We ran hybrid DFT (HSE06) on Li on Ga's site next to O on N's site in wurtzite GaN [P63mc] (in its lowest form at each charge) (remark: not checked against measurements) and found that its (0/-1) charge transition level above the VBM at -1.5% hydrostatic volume change is 0.710 eV, its (0/-1) charge transition level above the VBM at +1.5% hydrostatic volume change is 0.761 eV, its defect level E(0/-1) − Ev, (001) biaxial strain of -2% is 0.560 eV, its defect level E(0/-1) − Ev, (001) biaxial strain of +2% is 0.739 eV, its Fermi level above EV at which the stable charge state changes between 0 and -1, for the lowest-energy defect orientation at -1% strain under uniaxial stress along [100] is 0.667 eV and its Fermi level above EV at which the stable charge state changes between 0 and -1, for the lowest-energy defect orientation at +1% strain under uniaxial stress along [100] is 0.723 eV.

We ran hybrid DFT (HSE06) on the Mg(Al)-F(O) complex in alpha-Al2O3 (ground-state structure at each charge state q) (remark: the pair may not be bound; not checked against measurements) and found that its (0/-2) charge transition level above the VBM at -1.5% hydrostatic volume change is 8.065 eV, its (0/-2) charge transition level above the VBM at +1.5% hydrostatic volume change is 7.910 eV, its defect level E(0/-2) − Ev, (001) biaxial strain of -2% is 8.095 eV, its Fermi level above EV at which the stable charge state changes between 0 and -2, for the lowest-energy defect orientation at -1% strain under uniaxial stress along [100] is 8.010 eV and its Fermi level above EV at which the stable charge state changes between 0 and -2, for the lowest-energy defect orientation at +1% strain under uniaxial stress along [100] is 7.924 eV.

When the B(Si)-B(Si) complex in 4H-SiC [P63mc, hexagonal] (ground-state structure at each charge state q) is calculated with hybrid DFT (HSE06) (remark: not checked against measurements), the (0/-1) charge transition level above the VBM at -1.5% hydrostatic volume change is 0.981 eV, the (0/-1) charge transition level above the VBM at +1.5% hydrostatic volume change is 1.004 eV, the defect level E(0/-1) − Ev, (001) biaxial strain of -2% is 0.908 eV, the defect level E(0/-1) − Ev, (001) biaxial strain of +2% is 0.892 eV, the Fermi level above EV at which the stable charge state changes between 0 and -1, for the lowest-energy defect orientation at -1% strain under uniaxial stress along [100] is 0.928 eV and the Fermi level above EV at which the stable charge state changes between 0 and -1, for the lowest-energy defect orientation at +1% strain under uniaxial stress along [100] is 0.993 eV.

We ran hybrid DFT (HSE06) on the N(O)-F(O) complex in hafnium zirconium oxide (HfZrO4) [Pc, monoclinic] (ordered phase of the alloy, minimum-energy defect configuration at each q) (remark: the supercell may bias an open shell's anisotropy; not checked against measurements) and found that its (0/-1) charge transition level above the VBM at -1.5% hydrostatic volume change is 5.446 eV, its (0/-1) charge transition level above the VBM at +1.5% hydrostatic volume change is 5.336 eV, its defect level E(0/-1) − Ev, (001) biaxial strain of -2% is 5.411 eV, its defect level E(0/-1) − Ev, (001) biaxial strain of +2% is 5.360 eV, its ε(0/-1) − E_VBM under [100] uniaxial stress at -1% strain is 5.359 eV and its ε(0/-1) − E_VBM under [100] uniaxial stress at +1% strain is 5.413 eV.

We ran hybrid DFT (HSE06) on Mo on Ga's site in beta-Ga2O3 [C2/m] (in its lowest form at each charge) (remark: the supercell may bias an open shell's anisotropy; its two charges lie on unlike sites or axes; not checked against measurements) and found that its (+3/+2) charge transition level above the VBM at -1.5% hydrostatic volume change is 1.296 eV, its (+3/+2) charge transition level above the VBM at +1.5% hydrostatic volume change is 1.436 eV, its defect level E(+3/+2) − Ev, (001) biaxial strain of -2% is 1.224 eV, its defect level E(+3/+2) − Ev, (001) biaxial strain of +2% is 1.448 eV, its ε(+3/+2) − E_VBM under [100] uniaxial stress at -1% strain is 1.346 eV and its ε(+3/+2) − E_VBM under [100] uniaxial stress at +1% strain is 1.403 eV.

We ran hybrid DFT (HSE06) on a Rh(Si) center in beta-Si3N4 (ground-state structure at each charge state q) (remark: the supercell may bias an open shell's anisotropy; a doubtful electronic state; not checked against measurements) and found that its (0/-1) charge transition level above the VBM at -1.5% hydrostatic volume change is 2.215 eV, its (0/-1) charge transition level above the VBM at +1.5% hydrostatic volume change is 2.080 eV, its defect level E(0/-1) − Ev, (001) biaxial strain of +2% is 2.072 eV, its Fermi level above EV at which the stable charge state changes between 0 and -1, for the lowest-energy defect orientation at -1% strain under uniaxial stress along [100] is 2.150 eV and its Fermi level above EV at which the stable charge state changes between 0 and -1, for the lowest-energy defect orientation at +1% strain under uniaxial stress along [100] is 2.137 eV.

We ran hybrid DFT (HSE06) on a Hf(i) center in Si (ground-state structure at each charge state q) (remark: the spin is unsure) and found that its (+2/+1) charge transition level above the VBM at -1.5% hydrostatic volume change is 0.319 eV, its (+2/+1) charge transition level above the VBM at +1.5% hydrostatic volume change is 0.362 eV, its Ev-referenced +2/+1 charge-state transition energy at -2% biaxial strain in the (001) plane, most favourable orientation is 0.240 eV, its Ev-referenced +2/+1 charge-state transition energy at +2% biaxial strain in the (001) plane, most favourable orientation is 0.234 eV, its Fermi level above EV at which the stable charge state changes between +2 and +1, for the lowest-energy defect orientation at -1% strain under uniaxial stress along [110] is 0.264 eV and its Fermi level above EV at which the stable charge state changes between +2 and +1, for the lowest-energy defect orientation at +1% strain under uniaxial stress along [110] is 0.318 eV.

When the N(i)-Ti(Hf) complex in monoclinic HfO2 [P21/c, monoclinic] (ground-state structure at each charge state q) is calculated with hybrid DFT (HSE06) (remark: the supercell may bias an open shell's anisotropy; not checked against measurements), the (+2/+1) charge transition level above the VBM at -1.5% hydrostatic volume change is 1.886 eV, the (+2/+1) charge transition level above the VBM at +1.5% hydrostatic volume change is 1.980 eV, the defect level E(+2/+1) − Ev, (001) biaxial strain of -2% is 1.906 eV, the defect level E(+2/+1) − Ev, (001) biaxial strain of +2% is 2.033 eV, the ε(+2/+1) − E_VBM under [100] uniaxial stress at -1% strain is 1.905 eV and the ε(+2/+1) − E_VBM under [100] uniaxial stress at +1% strain is 1.944 eV.

When the N(O)-Li(Zn) complex in indium gallium zinc oxide (InGaZnO4) [P2/m, monoclinic] (ordered cation distribution, stable (not metastable) configuration for each charge state) is calculated with hybrid DFT (HSE06) (remark: the supercell may bias an open shell's anisotropy; its two charges lie on unlike sites or axes; not checked against measurements), the (+3/-1) charge transition level above the VBM at -1.5% hydrostatic volume change is 1.250 eV, the (+3/-1) charge transition level above the VBM at +1.5% hydrostatic volume change is 1.367 eV, the defect level E(+3/-1) − Ev, (001) biaxial strain of -2% is 1.347 eV, the defect level E(+3/-1) − Ev, (001) biaxial strain of +2% is 1.327 eV, the ε(+3/-1) − E_VBM under [100] uniaxial stress at -1% strain is 1.298 eV and the ε(+3/-1) − E_VBM under [100] uniaxial stress at +1% strain is 1.321 eV.

We ran hybrid DFT (HSE06) on a Se(C) center in diamond (C) (ground-state structure at each charge state q) and found that its (+1/0) charge transition level above the VBM at -1.5% hydrostatic volume change is 3.922 eV, its (+1/0) charge transition level above the VBM at +1.5% hydrostatic volume change is 3.840 eV, its Ev-referenced +1/0 charge-state transition energy at -2% biaxial strain in the (001) plane, most favourable orientation is 3.770 eV, its Ev-referenced +1/0 charge-state transition energy at +2% biaxial strain in the (001) plane, most favourable orientation is 3.269 eV and its Fermi level above EV at which the stable charge state changes between +1 and 0, for the lowest-energy defect orientation at -1% strain under uniaxial stress along [110] is 3.795 eV.

We ran hybrid DFT (HSE06) on the N(O)-F(O) complex in baddeleyite (ZrO2) (ground-state structure at each charge state q) (remark: the supercell may bias an open shell's anisotropy; unreliable, as a carrier is only weakly bound; not checked against measurements) and found that its (0/-1) charge transition level above the VBM at -1.5% hydrostatic volume change is 5.273 eV, its (0/-1) charge transition level above the VBM at +1.5% hydrostatic volume change is 5.203 eV, its defect level E(0/-1) − Ev, (001) biaxial strain of -2% is 5.380 eV, its defect level E(0/-1) − Ev, (001) biaxial strain of +2% is 5.133 eV, its ε(0/-1) − E_VBM under [100] uniaxial stress at -1% strain is 5.279 eV and its ε(0/-1) − E_VBM under [100] uniaxial stress at +1% strain is 5.180 eV.

When Mo on In's site in bixbyite In2O3 [Ia-3] (in its lowest form at each charge) is calculated with hybrid DFT (HSE06) (remark: the supercell may bias an open shell's anisotropy; not checked against measurements), the (+3/+2) charge transition level above the VBM at -1.5% hydrostatic volume change is 1.529 eV, the (+3/+2) charge transition level above the VBM at +1.5% hydrostatic volume change is 1.648 eV, the Ev-referenced +3/+2 charge-state transition energy at -2% biaxial strain in the (001) plane, most favourable orientation is 1.475 eV, the Ev-referenced +3/+2 charge-state transition energy at +2% biaxial strain in the (001) plane, most favourable orientation is 1.639 eV, the Fermi level above EV at which the stable charge state changes between +3 and +2, for the lowest-energy defect orientation at -1% strain under uniaxial stress along [110] is 1.568 eV and the Fermi level above EV at which the stable charge state changes between +3 and +2, for the lowest-energy defect orientation at +1% strain under uniaxial stress along [110] is 1.594 eV.

We ran hybrid DFT (HSE06) on Ge on Al's site next to a vacancy of Al in wurtzite AlN [P63mc] (in its lowest form at each charge) (remark: not checked against measurements) and found that its (-1/-2) charge transition level above the VBM at -1.5% hydrostatic volume change is 2.456 eV, its (-1/-2) charge transition level above the VBM at +1.5% hydrostatic volume change is 2.386 eV, its defect level E(-1/-2) − Ev, (001) biaxial strain of -2% is 2.644 eV, its defect level E(-1/-2) − Ev, (001) biaxial strain of +2% is 2.152 eV, its Fermi level above EV at which the stable charge state changes between -1 and -2, for the lowest-energy defect orientation at -1% strain under uniaxial stress along [100] is 2.468 eV and its Fermi level above EV at which the stable charge state changes between -1 and -2, for the lowest-energy defect orientation at +1% strain under uniaxial stress along [100] is 2.371 eV.

When the H(i)-O(N) complex in BN [F-43m, cubic] (ground-state structure at each charge state q) is calculated with hybrid DFT (HSE06) (remark: the pair may not be bound; not checked against measurements), the (+2/0) charge transition level above the VBM at -1.5% hydrostatic volume change is 2.456 eV, the (+2/0) charge transition level above the VBM at +1.5% hydrostatic volume change is 2.474 eV, the Ev-referenced +2/0 charge-state transition energy at -2% biaxial strain in the (001) plane, most favourable orientation is 2.378 eV, the Ev-referenced +2/0 charge-state transition energy at +2% biaxial strain in the (001) plane, most favourable orientation is 2.326 eV, the Fermi level above EV at which the stable charge state changes between +2 and 0, for the lowest-energy defect orientation at -1% strain under uniaxial stress along [110] is 2.421 eV and the Fermi level above EV at which the stable charge state changes between +2 and 0, for the lowest-energy defect orientation at +1% strain under uniaxial stress along [110] is 2.446 eV.

When an interstitial vanadium atom in zinc blende SiGe (ordered phase of the alloy, minimum-energy defect configuration at each q) is calculated with hybrid DFT (HSE06) (remark: the spin is unsure; not checked against measurements), the (+1/0) charge transition level above the VBM at -1.5% hydrostatic volume change is 1.002 eV, the (+1/0) charge transition level above the VBM at +1.5% hydrostatic volume change is 1.101 eV and the Fermi level above EV at which the stable charge state changes between +1 and 0, for the lowest-energy defect orientation at -1% strain under uniaxial stress along [110] is 0.957 eV.

We ran hybrid DFT (HSE06) on C on O's site in wurtzite ZnO [P63mc] (in its lowest form at each charge) (remark: not checked against measurements) and found that its (0/-1) charge transition level above the VBM at -1.5% hydrostatic volume change is 2.222 eV, its (0/-1) charge transition level above the VBM at +1.5% hydrostatic volume change is 2.228 eV, its defect level E(0/-1) − Ev, (001) biaxial strain of +2% is 2.242 eV, its Fermi level above EV at which the stable charge state changes between 0 and -1, for the lowest-energy defect orientation at -1% strain under uniaxial stress along [100] is 2.217 eV and its Fermi level above EV at which the stable charge state changes between 0 and -1, for the lowest-energy defect orientation at +1% strain under uniaxial stress along [100] is 2.212 eV.